r2SCAN gives Cu2MgSiS4 [I-42m] (remark: signs depend on the cell's orientation) a piezoelectric matrix element d14 (strain-charge form) of -4.1 pC/N and a piezoelectric matrix element d36 (strain-charge form) of -7.1 pC/N.
r2SCAN predicts that γ-CuBr (remark: signs depend on the cell's orientation) has a piezoelectric matrix element d14 (strain-charge form) of 16.4 pC/N. As measured, it has a piezoelectric coefficient d14 of 16 pC/N (zincblende).
r²SCAN+rVV10 and r²SCAN predicts that TeSe3O [P1, triclinic] (remark: signs depend on the cell's orientation) has a piezoelectric matrix element d11 (strain-charge form) of 63.6 pC/N, a piezoelectric matrix element d12 (strain-charge form) of -6.0 pC/N, a piezoelectric matrix element d13 (strain-charge form) of -14.5 pC/N, a piezoelectric matrix element d14 (strain-charge form) of -22.0 pC/N, a piezoelectric matrix element d15 (strain-charge form) of 11.8 pC/N and a piezoelectric matrix element d16 (strain-charge form) of -26.5 pC/N.
r2SCAN gives SrYAl3O7 [Cmm2] (remark: signs depend on the cell's orientation) a piezoelectric matrix element d15 (strain-charge form) of -8.7 pC/N, a piezoelectric matrix element d24 (strain-charge form) of 20.1 pC/N, a piezoelectric matrix element d31 (strain-charge form) of -0.1 pC/N, a piezoelectric matrix element d32 (strain-charge form) of 0.9 pC/N and a piezoelectric matrix element d33 (strain-charge form) of 1.4 pC/N.
r2SCAN predicts that KLaP4O12 [P21, monoclinic] (remark: signs depend on the cell's orientation) has a piezoelectric matrix element d34 (strain-charge form) of 3.6 pC/N and a piezoelectric matrix element d36 (strain-charge form) of 1.4 pC/N.
r²SCAN+rVV10 and r²SCAN predicts that BiScTe3 [R3m, rhombohedral] (remark: signs depend on the cell's orientation) has a piezoelectric matrix element d15 (strain-charge form) of -17.7 pC/N, a piezoelectric matrix element d22 (strain-charge form) of -9.7 pC/N, a piezoelectric matrix element d31 (strain-charge form) of -2.0 pC/N and a piezoelectric matrix element d33 (strain-charge form) of -20.4 pC/N.
PBEsol+U predicts that SrV3(BO3)4 [P1, triclinic] (remark: signs depend on the cell's orientation) has a piezoelectric matrix element d21 (strain-charge form) of -0.2 pC/N, a piezoelectric matrix element d22 (strain-charge form) of 1.7 pC/N, a piezoelectric matrix element d23 (strain-charge form) of -1.4 pC/N, a piezoelectric matrix element d24 (strain-charge form) of -4.1 pC/N, a piezoelectric matrix element d25 (strain-charge form) of 3.9 pC/N and a piezoelectric matrix element d26 (strain-charge form) of 2.9 pC/N.
r2SCAN gives NaMg4V3O12 [I-42d] (remark: signs depend on the cell's orientation) a piezoelectric matrix element d14 (strain-charge form) of -1.7 pC/N and a piezoelectric matrix element d36 (strain-charge form) of -1.8 pC/N.
r2SCAN predicts that ScAuGe [F-43m, cubic] (remark: signs depend on the cell's orientation) has a piezoelectric matrix element d14 (strain-charge form) of 8.4 pC/N.
r2SCAN gives Nb3O7F [Cm, monoclinic] (remark: signs depend on the cell's orientation) a piezoelectric matrix element d31 (strain-charge form) of -1.0 pC/N, a piezoelectric matrix element d32 (strain-charge form) of -1.6 pC/N, a piezoelectric matrix element d33 (strain-charge form) of 7.3 pC/N and a piezoelectric matrix element d35 (strain-charge form) of 0.3 pC/N.
r2SCAN gives Li3AlGeO5 [Pna21] (remark: signs depend on the cell's orientation) a piezoelectric matrix element d15 (strain-charge form) of -4.5 pC/N, a piezoelectric matrix element d24 (strain-charge form) of -4.5 pC/N, a piezoelectric matrix element d31 (strain-charge form) of -3.4 pC/N, a piezoelectric matrix element d32 (strain-charge form) of -4.7 pC/N and a piezoelectric matrix element d33 (strain-charge form) of 9.3 pC/N.
r2SCAN gives Cu4In3AlSe8 [P1, triclinic] (remark: signs depend on the cell's orientation) a piezoelectric matrix element d21 (strain-charge form) of 0.1 pC/N, a piezoelectric matrix element d22 (strain-charge form) of 0.0 pC/N, a piezoelectric matrix element d23 (strain-charge form) of -0.1 pC/N, a piezoelectric matrix element d24 (strain-charge form) of 0.0 pC/N, a piezoelectric matrix element d25 (strain-charge form) of -2.5 pC/N and a piezoelectric matrix element d26 (strain-charge form) of -2.6 pC/N.
r²SCAN+rVV10 and r²SCAN gives SnO [Pca21, orthorhombic] (remark: signs depend on the cell's orientation) a piezoelectric matrix element d15 (strain-charge form) of -1.6 pC/N, a piezoelectric matrix element d24 (strain-charge form) of -2.9 pC/N, a piezoelectric matrix element d31 (strain-charge form) of 3.0 pC/N, a piezoelectric matrix element d32 (strain-charge form) of -15.2 pC/N and a piezoelectric matrix element d33 (strain-charge form) of 22.0 pC/N.
r²SCAN+U and HSE06 gives MgNiAl4O8 [R3m, rhombohedral] (remark: signs depend on the cell's orientation) a piezoelectric matrix element d15 (strain-charge form) of -1.7 pC/N, a piezoelectric matrix element d22 (strain-charge form) of 0.8 pC/N, a piezoelectric matrix element d31 (strain-charge form) of -0.5 pC/N and a piezoelectric matrix element d33 (strain-charge form) of 1.3 pC/N.
r2SCAN gives Ti2RuPdSb2 [I-42d, tetragonal] (remark: signs depend on the cell's orientation) a piezoelectric matrix element d14 (strain-charge form) of 15.8 pC/N and a piezoelectric matrix element d36 (strain-charge form) of 19.5 pC/N.
r²SCAN+rVV10 and r²SCAN gives MgSnSb2 [I-42d] (remark: signs depend on the cell's orientation) a piezoelectric matrix element d14 (strain-charge form) of 1.7 pC/N and a piezoelectric matrix element d36 (strain-charge form) of -0.6 pC/N.